Calculated properties

InOI(001) surface (space group Pmmn, no. 59) by r2SCAN+rVV10 => ionization energy 6.06 eV
La2GeI2 (space group R-3m, no. 166) by rev-vdW-DF2 => density 5.41 g/cm³, energy above competing phases -10 meV/atom
V6Au4Al2C3 (space group R-3m), (0001) surface by r²SCAN => work function 4.89 eV
AlAsO4 (space group I4_1md, no. 109) by r2SCAN+rVV10 => hole mass in the heaviest direction 1.93 mₑ, holes' distance to the next band at their edge 0.64 eV, electrons' least distance to the next band, among the states near their edge 2.82 eV, holes' least distance to the next band, among the states near their edge 0.57 eV
rock-salt ThC (space group Fm-3m) by r²SCAN => volume 19.3 Å³/atom
Pd-Ga compound Pd3Ga4 (space group R-3m, no. 166) by r²SCAN => energy of formation -0.52 eV/atom
20 µm thick, 2.2×10¹⁶ cm⁻³ doped wurtzite AlGaN2 drift region by GGA-PBEsol => energy above the binaries 7.9 meV per atom
LaRhPb (space group P-62m) by GGA-PBE => energy of formation -0.66 eV/atom